First-principles data

## tetragonal Li2TlI2Br (space group P-4m2)
r²SCAN shifted to the HSE06 gap + spin-orbit coupling results
onset of direct absorption at 1 per μm: 3.74 eV
theoretical onset above band gap: 0.73 eV
onset of direct absorption at 10 per μm: 3.95 eV
direct absorption at 589 nm: 0.00 per μm
efficiency of an ideal solar cell 0.5 μm thick by direct absorption: 0.3 %

## triclinic C6H6BiCl4N3 (space group P-1)
HSE06 results
theoretical least direct gap: 3.96 eV
theoretical band gap with spin-orbit coupling: 3.77 eV
theoretical least direct gap with spin-orbit coupling: 3.77 eV

## PbZrO4 (space group I41md)
r2SCAN results
electron mass (in the ab plane): 0.34 m_e
electron mass (along c): 0.26 m_e

## orthorhombic WCo2B4 (space group Immm)
r2SCAN results
reflectance (450 nm): 49 %
reflectance (550 nm): 56 %
reflectance (633 nm): 58 %
reflectance (650 nm): 59 %

## tetragonal Sr5Sb2OS (space group P4/mmm)
r²SCAN+rVV10 results
quadrupole coupling size (O): 2.94 MHz
highest NQR line (O): 0.882 MHz
field gradient Vzz (S): -5.09 ×10²¹ V/m²
field gradient's asymmetry (S): 0.00
quadrupole coupling size (S): 8.54 MHz
highest NQR line (S): 4.27 MHz

## tetragonal Ba2ScO3F (space group P4/nmm)
r2SCAN results
mean Bader basin volume (Ba): 24.2 Å³
mean Bader basin volume (Sc): 8.4 Å³
mean Bader basin volume (O): 14.6 Å³
mean Bader basin volume (F): 16.5 Å³

## tetragonal ZnGa3As4 (space group I-42m)
r2SCAN results
volume: 22.6 Å³ per atom

## cubic K4BaNp3O12 (space group Im-3m)
r2SCAN results
nearest neighbours (Np–O): 1.88 Å
nearest neighbours (Ba–O): 2.50 Å
nearest neighbours (K–O): 3.10 Å

## monoclinic CsPaCl5 (space group C2/c)
r²SCAN+rVV10 results
electron mass (along c): 8.8 m_e

## tetragonal Sr2ScO3Br (space group P4/nmm)
r²SCAN+rVV10 results
mean Bader charge (Sr): 1.58 e
mean Bader charge (Sc): 2.00 e
mean Bader charge (O): -1.45 e
mean Bader charge (Br): -0.80 e

## monoclinic C13H13N3O (space group Pc)
r²SCAN+rVV10 results
hole mass (at 7° from a): 11 m_e
hole mass (along b): 30 m_e

## cubic double perovskite Sr2MnWO6 (space group Fm-3m)
r²SCAN+U results
energy of formation: -2.76 eV per atom